First-principles data

cubic Y2O3 (Ia-3), N on O's site next to N on O's site, charge +3, spin 1/2, about C1 symmetry, nucleus: Y with 5 O at 2.15 to 2.31 Å and 1 N at 2.62 Å, 3.35 Å from the atom with the most spin by DD-PBE0 on HSE06 geometries (remark: the isotropic part lacks core polarization) => isotropic ⁸⁹Y hyperfine coupling a -8.94 MHz, axial ⁸⁹Y hyperfine coupling b (A∥ = a + 2b) -1.76 MHz